## In₃Ga₄O₉(AsO₄) (R3̄)
r2SCAN+rVV10 results
ρ: 6.31 g cm⁻³
formation energy ΔEcp relative to the most competing phases: 105 meV/atom
cohesive energy Ec: 4.72 eV per atom